In-Zn-O in the amorphous phase (In:Zn at. ratio 2:1), O atom (bonded to 3 In and 1 Zn at 2.01 to 2.23 Å), pristine, quenched model 4 by LAK on r²SCAN geometries (remark: such values missed their lab check; a learned potential made the glass) → ¹⁷O quadrupole coupling constant (C_Q) 2.16 MHz
amorphous In-Ga-Zn-O (In:Ga:Zn = 2:1:1), O atom (bonded to 4 In; 3.65 Å from the defect) at interstitial H (charge +1; as a hydroxyl; nearest metals Zn at 2.6 Å, In at 2.7 Å, In at 3.0 Å, In at 3.0 Å and In at 3.0 Å) by HSE06 on r²SCAN geometries (remark: such values missed their lab check; a learned potential made the glass; includes a lasting rearrangement of the glass) → ¹⁷O quadrupole coupling constant (C_Q) -2.52 MHz
amorphous In-Ga-Zn oxide (In:Ga:Zn = 5:1:3), O atom (bonded to 3 In and 1 Zn at 1.98 to 2.27 Å), defect-free, quenched sample 6 by r²SCAN with semicore states (remark: such values missed their lab check; a learned potential made the glass) → ¹⁷O quadrupole coupling constant (C_Q) -2.25 MHz
In-Zn-O in the amorphous phase (In:Zn at. ratio 1:5), O atom (bonded to 1 In and 3 Zn; 3.93 Å from the defect) at interstitial H (charge +1; as a hydroxyl; nearest metals Zn at 2.2 Å, Zn at 2.3 Å, Zn at 2.4 Å, Zn at 2.5 Å and Zn at 2.6 Å) by LAK on r²SCAN geometries (remark: such values missed their lab check; a learned potential made the glass) → ¹⁷O quadrupole coupling constant (C_Q) 0.40 MHz
amorphous In-Ga-Zn-O (In:Ga:Zn = 1:1:2), O atom (bonded to 2 In, 1 Ga and 1 Zn; 2.95 Å from the defect) at an O vacancy holding one H (charge -1; as H on metal; the missing O was bonded to 1 In, 1 Ga and 2 Zn; nearest metals In at 1.7 Å, Zn at 2.1 Å, Zn at 2.2 Å, Ga at 2.6 Å and Ga at 3.5 Å) by HSE06 on r²SCAN geometries (remark: such values missed their lab check; a learned potential made the glass; metals trap two of the electrons, and in HSE06 such forms are almost never as stable as charge +1) → ¹⁷O quadrupole coupling constant (C_Q) -4.21 MHz
Ga-Zn-O in the amorphous phase (Ga:Zn at. ratio 1:1), O atom (bonded to 2 Ga and 1 Zn at 1.82 to 1.96 Å) (the higher in coupling of 2 such), pristine, quenched model 4 by LAK on r²SCAN geometries (remark: such values missed their lab check; a learned potential made the glass) → ¹⁷O quadrupole coupling constant (C_Q) 5.46 MHz
am-InGaZnO₄, O atom (bonded to 1 In, 1 Ga and 2 Zn; 2.75 Å from the defect) at an O vacancy with one H 2.1 Å away (charge -1; as H on metal; the missing O was bonded to 1 Ga and 2 Zn; the metals nearest to the vacant site are Zn at 1.4 Å, Ga at 1.6 Å, Zn at 2.8 Å, Zn at 3.4 Å and Zn at 3.6 Å) by DFT (r2SCAN) (remark: such values missed their lab check; a learned potential made the glass; metals trap two of the electrons, and in HSE06 such forms are almost never as stable as charge +1) → ¹⁷O quadrupole coupling constant (C_Q) -2.25 MHz, quadrupole asymmetry parameter η 0.23
am-Ga₂O₃, O atom (bonded to 3 Ga; 3.00 Å from the defect) at an O vacancy (charge +2; the missing O was bonded to 3 Ga; nearest metals Ga at 2.3 Å, Ga at 2.3 Å, Ga at 2.5 Å, Ga at 3.1 Å and Ga at 3.1 Å) by LAK on r²SCAN geometries (remark: such values missed their lab check; a learned potential made the glass) → ¹⁷O quadrupole coupling constant (C_Q) 4.67 MHz
amorphous In-Ga-Zn oxide (In:Ga:Zn = 1:3:6), O atom (bonded to 1 Ga and 3 Zn; 3.18 Å from the defect) at interstitial H (charge -1; as a hydroxyl; nearest metals Zn at 2.6 Å, Zn at 2.6 Å, Zn at 2.6 Å, Ga at 2.7 Å and Zn at 2.7 Å) by DFT (r2SCAN) (remark: such values missed their lab check; a learned potential made the glass; metals trap two of the electrons, and in HSE06 such forms are almost never as stable as charge +1; includes a lasting rearrangement of the glass; the sign means little, as η is near 1) → ¹⁷O quadrupole coupling constant (C_Q) 3.61 MHz, quadrupole asymmetry parameter η 0.90
amorphous In-Ga-Zn-O (In:Ga:Zn = 2:3:1), O atom (bonded to 2 In, 1 Ga and 1 Zn at 1.89 to 2.33 Å), pristine, quenched model 3 by LAK on r²SCAN geometries (remark: such values missed their lab check; a learned potential made the glass) → ¹⁷O quadrupole coupling constant (C_Q) 2.96 MHz
In-Ga-O in the amorphous phase (In:Ga at. ratio 1:1), O atom (bonded to 1 In and 2 Ga; 3.81 Å from the defect) at interstitial H (charge -1; as a hydroxyl; nearest metals Ga at 2.3 Å, Ga at 2.5 Å, In at 2.5 Å, In at 3.2 Å and In at 3.2 Å) by DFT (r2SCAN) (remark: such values missed their lab check; a learned potential made the glass; metals trap two of the electrons, and in HSE06 such forms are almost never as stable as charge +1; includes a lasting rearrangement of the glass) → ¹⁷O quadrupole coupling constant (C_Q) 5.79 MHz, quadrupole asymmetry parameter η 0.25
amorphous Ga-Zn oxide (Ga:Zn = 5:1), O atom (bonded to 3 Ga; 3.39 Å from the defect) at an O vacancy holding two H (charge 0; as two H on metals; the missing O was bonded to 3 Ga; nearest metals Ga at 1.9 Å, Ga at 2.1 Å, Ga at 2.6 Å, Ga at 3.0 Å and Ga at 3.4 Å) by LAK on r²SCAN geometries (remark: such values missed their lab check; a learned potential made the glass) → ¹⁷O quadrupole coupling constant (C_Q) 2.07 MHz